First-principles data

At the PET-OMAD-S (machine-learned potential) level, orthorhombic Cs2SiAsP (#46) shows a volume of 33.3 Å³ per atom.
At the DFT-r2SCAN level, trigonal NaAgBaFeV2O8 (#156) shows a volume of 12.9 Å³ per atom.